DFT results

| Formula | Symmetry | Theory | Remark | Result |
|---|---|---|---|---|
| K1 La1 O6 Zr2 | P4/mmm | optB88-vdW | doubtful | m_h* (harmonic average over directions) 1.686 m₀ |
| Au4 Ge4 La1 Li1 | P4mm | DFT-PBEsol | - | density of states within about 0.2 eV of the Fermi energy 0.423 states/eV per atom |